Calculated properties

Within MACE-MPA-0 (machine-learned potential), DyCu2Pb (Fm-3m) is found to have a lowest optical-branch frequency at the BZ center (negative for an imaginary mode) of 96.21 1/cm.
Within MACE-MPA-0 (machine-learned potential), Ba3O5Ru (Immm) is found to have a lowest optical-branch frequency at the BZ center (negative for an imaginary mode) of 24.15 1/cm.